Calculated properties

Compound; Space group; Case; Method; D(E) averaged from about 0.4 eV below to about 0.4 eV above EF [states/eV per atom]
Mg2LaZn3; P6/mmm; Hg substituting for Zn, 1 in 18; DFT (r2SCAN); 0.410